{"compound": "(C6H10N2)(ClO4)2", "space_group": "P-1", "method": "r2SCAN+rVV10", "N 2p PDOS per atom integrated over occupied states": 3.9, "barycentre of the filled part of the N 2p band referenced to the valence band edge E_v [eV]": -7.31, "Cl 3p PDOS per atom integrated over occupied states": 1.4, "barycentre of the filled part of the Cl 3p band referenced to the valence band edge E_v [eV]": -7.45}
{"compound": "Ru3Ta", "space_group": "Pnma", "method": "DFT (r2SCAN)", "enthalpy of formation [eV per atom]": -0.16}